DFT results

KFeF3 in Pm-3m by GGA-PBE (remark: not the ground state) => mass per unit volume 3.508 g/cc, average nearest-neighbor distance ⟨dNN⟩ 2.252 Å, lattice parameter a 4.159 Å, mean Fe-site bond distance (CN = 6) 2.079 Å; vs measured: a = 4.121 Å (cubic perovskite)
ZrSiO4 in P2 by GGA-PBEsol => mass per unit volume 3.006 g/cc, average nearest-neighbor distance ⟨dNN⟩ 1.715 Å, lattice parameter a 5.606 Å, length of lattice vector b 5.800 Å, lattice parameter c 9.470 Å, conventional unit cell angle β 99.39 °; vs measured: ZrSiO4 (phase not stated): density 4.7 g/cm³